Crystal  Symmetry  System  Functional  Remark  Result  expt.
(311)-oriented full-Heusler Ru2TiSi surface  -  -  DFT-r2SCAN  -  surface energy σ 3.14 J m-2  -
Ba4Cu40P16O  P1  no spin  DFT-r2SCAN  -  formation energy from the elements -0.30 eV atom⁻¹  -
cubic pyrochlore calcium pyrotantalate  -  chlorine interstitial  r2SCAN, against HSE06's band edges  -  E_C − E_D 2.09 eV; defect acceptor level above the valence band edge 2.15 eV; distance of the deepest charge transition level from the closer band edge 1.67 eV  -
MnAl6Si2  P-62m  -  DFT-r2SCAN  -  mean energy for a set of vacant lattice sites 0.86 eV  -
Cd2Sn2SbAs3  C2  copper interstitial  the study of a defect (r2SCAN+rVV10, against HSE06's band edges)  -  mid-gap defect formation energy in the most favourable chemical-potential limit 0.82 eV; ΔE_f of the interstitial (E_F at mid-gap, μ of the pure element) 0.82 eV  -
La2ZrS5  Pnma  neutral missing lanthanum atom, La-rich  DFT-r2SCAN  -  formation energy 8.09 eV  -
Ba5O4  I4/m  -  r2SCAN+rVV10  -  density 5.80 g/cm³; signed distance to the hull of all other phases (positive above) 62 meV atom⁻¹; cohesive energy 4.96 eV atom⁻¹; density of states at the Fermi energy 0.31 per eV per atom  -
MgOsO4  Cmmm  -  DFT-r2SCAN  -  formation energy from the elements -1.73 eV atom⁻¹  -
AgHg2InTe4  I-42m  -  DFT-PBEsol  -  total magnetic moment per atom 0.00 μB/atom  -
tetragonal perovskite strontium tantalum oxynitride  -  -  DFT-HSE06  -  calculated smallest direct gap 2.03 eV; density 8.11 g/cm³; signed distance to the hull of all other phases (positive above) 49 meV atom⁻¹  band gap 2.1 eV
K3SbS4 (potassium thioantimonate)  I-43m  -  DFT-HSE06  -  calculated smallest direct gap 3.50 eV; calculated electronic band gap E_g with SOC included 3.35 eV  -
Ca3(BO3)As  P63/mmc  -  DFT-HSE06  -  calculated smallest direct gap 3.11 eV  -
(10-14)-oriented Zr9C4O2 surface  P-3c1  -  DFT-r2SCAN  -  work function φ 3.01 eV  -
Ba2HfO4  I4/mmm  -  an estimate of Ce³⁺'s light (r2SCAN+U ΔSCF and a learned potential's force constants, scaled to measurement)  -  estimated photon energy of 5d → 4f emission from trivalent cerium 3.14 eV  -
Nd2Co2Al  Immm  -  DFT-r2SCAN  4f moments left out  total magnetic moment per atom 0.47 μB/atom  -
KPt2In2  I4/mmm  -  r2SCAN+rVV10  -  Wulff shape elongation 1; ECS flatness 1.04; largest {hkl} Wulff area fraction 37 %; weighted surface energy of the Wulff shape 0.85 J m-2; E_form (5 nm NP) -0.269 eV atom⁻¹; Wulff shape sphericity Ψ 0.96  -
(010)-oriented Ga15CrSi16O48 surface  Cm  -  DFT-r2SCAN  -  surface energy σ 1.55 J m-2  -
FeCr8Mo7F48  R-3  -  r2SCAN+U  -  average volume per atom 12.8 Å³/atom  -
Y5Ge2Sb2  Cmce  -  DFT-r2SCAN  -  incompressibility 67 GPa  -
BaLaMgRuO6  I-4  (103) surface  DFT-r2SCAN  -  surface energy σ 1.35 J m-2  -
double perovskite Sr2NdBiO6  -  -  r2SCAN+rVV10  4f moments left out  total magnetic moment per atom 0.00 μB/atom  -
Ba4MnRe2O12  R-3m  neutral missing oxygen atom  DFT-r2SCAN  -  net magnetic moment of the vacancy supercell relative to the pristine supercell 0.17 Bohr magnetons  -
(103)-oriented Zr3N2 surface  Immm  -  r2SCAN+rVV10  -  work function φ 3.11 eV  -
(100)-oriented Sc3PbN surface  Pm-3m  -  r2SCAN+rVV10  -  surface energy σ 1.27 J m-2  -